DFT results

Pd2B [Pnnm], +2% uniaxial strain along [001]
functional: PET-OMat-S (machine-learned potential)
remark: without LO-TO splitting
highest zone-center phonon: 558 cm-1

Si2S3O [C2]
functional: r2SCAN
remark: without LO-TO splitting
highest zone-center phonon: 965 cm-1

Sr-In compound SrIn5 [P6/mmm]
functional: PBEsol
remark: without LO-TO splitting
highest zone-center phonon: 132 cm-1

Sn2In2STe4 [P-3m1]
functional: LDA
remark: without LO-TO splitting
highest zone-center phonon: 181 cm-1

ZnSiN2 [I-42d]
functional: PBEsol
remark: without LO-TO splitting
highest zone-center phonon: 879 cm-1

Ti-Ta-Co compound Ti4TaCo3 [P4/mmm]
functional: PET-OMat-S (machine-learned potential)
remark: without LO-TO splitting
highest zone-center phonon: 303 cm-1

MgZnSn2As4 (magnesium zinc tin arsenide) [Pc]
functional: HSE06
remark: without LO-TO splitting
highest zone-center phonon: 296 cm-1

As4Se3 [R-3m], under 3 GPa
functional: LDA
remark: without LO-TO splitting
highest zone-center phonon: 264 cm-1

Co4AlIn2Ge (cobalt aluminum indium germanide) [Pmmm], +4.5% biaxial strain parallel to (001), zero out-of-plane strain
functional: r2SCAN
remark: without LO-TO splitting
highest zone-center phonon: 248 cm-1

Na2MoO2S2 [C2/c]
functional: HISS
remark: doubtful: it relaxed to a cell whose proportions differ from the given one's by over 8%; without LO-TO splitting
highest zone-center phonon: 958 cm-1

Mg2In3 [R-3m]
functional: PET-OMat-S (machine-learned potential)
remark: without LO-TO splitting
highest zone-center phonon: 218 cm-1

Sn2C9Si [P3m1]
functional: PET-MAD-S 1.6 (machine-learned potential)
remark: without LO-TO splitting
highest zone-center phonon: 1792 cm-1

SnPtS4 [Imma]
functional: PBEsol
remark: without LO-TO splitting
highest zone-center phonon: 339 cm-1

LiScSn2O6 (lithium scandium tin oxide) [R3], +1.2% strain applied along the [0001] axis
functional: HSE06
remark: without LO-TO splitting
highest zone-center phonon: 712 cm-1

ZrAuGe2 (zirconium gold germanide) [P4/mmm]
functional: PET-MAD-S 1.6 (machine-learned potential)
remark: without LO-TO splitting
highest zone-center phonon: 215 cm-1

Au-Ag-Co-In compound Au2AgCoIn2 [C2]
functional: MACE-MPA-0 (machine-learned potential)
remark: not the ground state; without LO-TO splitting
highest zone-center phonon: 177 cm-1

Co2Fe [C2/c], -1.2% uniaxial strain along [010]
functional: EAM (force field)
remark: without LO-TO splitting
highest zone-center phonon: 310 cm-1

AgZn2GaSe4 (silver zinc gallium selenide) [I-42m], +2.4% strain applied along the [110] axis
functional: Hartree-Fock
remark: without LO-TO splitting
highest zone-center phonon: 249 cm-1

TaN [P-62m]
functional: PBEsol
remark: without LO-TO splitting
highest zone-center phonon: 704 cm-1

CsYTeSe [R3m]
functional: PET-MAD-S 1.6 (machine-learned potential)
remark: without LO-TO splitting
highest zone-center phonon: 192 cm-1

Au2Cu2SnSb (gold copper tin antimonide) [I4mm], under biaxial strain of +2% in the (001) plane
functional: MACE-MPA-0 (machine-learned potential)
remark: without LO-TO splitting
highest zone-center phonon: 155 cm-1

In2Te5 [I4/m], -4.5% biaxial strain in the (001) plane, other dimensions held
functional: HSE06
remark: without LO-TO splitting
highest zone-center phonon: 198 cm-1

MgCd2S3 (magnesium cadmium sulfide) [I-4m2]
functional: r2SCAN
remark: without LO-TO splitting
highest zone-center phonon: 352 cm-1

tetragonal VIr
functional: HSE06
remark: without LO-TO splitting
highest zone-center phonon: 258 cm-1